Calculated properties

Within HISS, Ga5NPAs3 in Imm2 is found to have a theoretical band gap of 1.2 eV.
Within r²SCAN+D4, the (010) surface plane of indium gallium aluminum nitride InGaAl2N4 in C2/m (6.0 Å film) is found to have a theoretical band gap of 0.0 eV.
Within DFT (r2SCAN), InGa3Al4Sb8 in C2 is found to have a theoretical band gap of 0.6 eV.
Within DFT-PBEsol, matlockite-type BaFI (100) in P4/nmm (9.2 Å film) is found to have a theoretical band gap of 3.7 eV.
Within N12, a (110) film of TaRh2Al (about 10 Å thick) is found to have a theoretical band gap of 0.0 eV.
In2SbSe in C2/m was studied in HSE12s+SOC, where its theoretical band gap equals 0.0 eV.
Ga3InPAs3 (010) in P1 (8.1 Å film) was studied in hybrid DFT (HSE06), where its theoretical band gap equals 1.7 eV.
The (100) surface plane of zirconium molybdenum nitride ZrMoN in P4/nmm (6.4 Å film) was studied in DFT (r2SCAN), where its theoretical band gap equals 0.0 eV.
Within optB86b-vdW, a sheet of TaHfS2Se2 is found to have a theoretical band gap of 0.0 eV.
The (110) surface of SrYAgSSe2 in Cmcm (11.8 Å film) was studied in hybrid DFT (HSE06), where its theoretical band gap equals 2.6 eV.
Within HISS, HgCd2SSe2 (11-20) in P3m1 (10.6 Å film) is found to have a theoretical band gap of 2.1 eV.
Within r²SCAN+D3(BJ)-ATM, the cesium vanadium iodide CsVI3 in P63/mmc (remark: not the ground state) is found to have a theoretical band gap of 1.6 eV.
Experiment gives bulk Ta2Ge (phase not stated) a band gap of 0 eV (a metal, no gap). The (100) surface plane of tantalum germanide Ta2Ge in Pnma (10.2 Å film) was studied in r²SCAN+SOC, where its theoretical band gap equals 0.0 eV.
The (001) surface of Au3Sn2Ge2 in C2/m (6.2 Å film) was studied in hybrid DFT (HSE06), where its theoretical band gap equals 0.0 eV.
Ag12In3Au in Fmm2 was studied in SG4, where its theoretical band gap equals 0.0 eV.
The (10-10) surface plane of CaNi2Ga intermetallic in P63/mmc (10.6 Å film) was studied in vdW-DF2, where its theoretical band gap equals 0.0 eV.
Within SOGGA, the platinum silver selenide Pt2AgSe3 in P-3m1 is found to have a theoretical band gap of 0.0 eV.
the rubidium potassium zinc phosphide Rb2K2ZnP2 in R3m was studied in WC, where its theoretical band gap equals 0.9 eV.
The (110) surface plane of IrCu8 intermetallic in I4/mmm (10.8 Å film) was studied in hybrid DFT (HSE06), where its theoretical band gap equals 0.0 eV.
GeCr2VSe4S2 in P1 was studied in hybrid DFT (HSE06), where its theoretical band gap equals 0.0 eV.
The (010) surface of TiVS3 in P21/m (9.7 Å film) was studied in hybrid DFT (HSE06), where its theoretical band gap equals 0.0 eV.
Within HSE12, the (010) surface of Ba2CaAg2S4 in C2/m (6.1 Å film) is found to have a theoretical band gap of 0.7 eV.
Within hybrid DFT (HSE06), SrBaPBr (11-20) in R3m (4.5 Å film) is found to have a theoretical band gap of 1.9 eV.
A sheet of vanadium cadmium chloride V2CdCl6 in C2/m (1 layer) was studied in hybrid DFT (HSE06) (remark: not the ground state), where its theoretical band gap equals 3.6 eV.